1. KYZr₂O₆ [Amm2]: DFT (LDA) (remark: doubtful: it includes the strain energy of another functional's geometry) formation energy -3.58 eV/atom
2. Sc₅AlN₆ [Cm]: DFT (LDA) (remark: doubtful: it includes the strain energy of another functional's geometry) formation energy -2.03 eV/atom